First-principles data

crystal	space group	system	functional	PBEsol rms displacement of Ba along one axis at 298 K [Å]
Ba4In10Sn13	I-43m	element: Ba	PBEsol, harmonic	0.419